At the PBEsol ΔSCF on r²SCAN+rVV10 geometries level, a surface Zr atom (bonded to 7 O, and to F of the adsorbate; 1.7 Å below the adsorbate-free surface's top heavy atom) beside intact adsorbed BF3 on hydroxylated monoclinic ZrO2(-111), with 4.5 bridging OH per nm² (coverage 0.75 per nm²) (remark: its lab check passed, but had no case like this; its calibration, in a metal, may not carry over; a bond of the surface opens; less sure for a transition metal in a compound) shows a Zr 3d5/2 BE (vs. E_vac of the adsorbate-free surface, one-point calibration to experiment) of 186.10 eV.